Simulation summary

[DFT-HSE06] Cs₂PdBi₂ (Cmcm, no. 63): theoretical band gap = 1.02 eV
[DFT-HSE06] K₄Pt₃ (R-3m, no. 166): theoretical band gap = 0.99 eV
[DD-RSH-CAM with spin-orbit coupling] InSiHS (P2₁/m, no. 11): theoretical band gap = 1.90 eV
[DFT-HSE06] silver perrhenate (P3₁21, no. 152): theoretical band gap = 3.83 eV